1. reaction Rh(CH2CHCHCH2)(Cp)* + O* → Rh(Cp)* + CH2CHCHCH2O* on Rh(211) precovered with 7.9 O per nm², A = 1.78 nm²: harmonic transition-state theory on rev-vdW-DF2 (remark: this method missed its lab check on clean surfaces' barriers; the layer rearranges into a higher form than its reference, and a lower one may exist; may be too fast, as any rise to the separated fragments isn't counted) base-10 logarithm of the per-site forward rate constant in s⁻¹ at 200 °C and unit coverages -8.3, base-10 logarithm of the per-site forward rate constant in s⁻¹ at 300 °C and unit coverages -4.3, base-10 logarithm of the per-site forward rate constant in s⁻¹ at 400 °C and unit coverages -1.5
2. dissociation of adsorbed IrCl3 into adsorbed IrCl2 and Cl on Si-precovered Ir(111) (7.8 Si atoms per nm²), A = 1.03 nm²: harmonic transition-state theory on optB88-vdW//rev-vdW-DF2 (remark: the same calculation in rev-vdW-DF2 missed its lab check on clean surfaces' barriers; the surface itself rearranges; a pose with a barely broken bond is lower; an adsorbed state may be short-lived; it may split as it lands; may be too fast, as any rise to the separated fragments isn't counted) base-10 logarithm of the forward reaction rate constant in s⁻¹ at 200 °C 11.6, base-10 logarithm of the forward reaction rate constant in s⁻¹ at 300 °C 11.8, base-10 logarithm of the forward reaction rate constant in s⁻¹ at 400 °C 12.0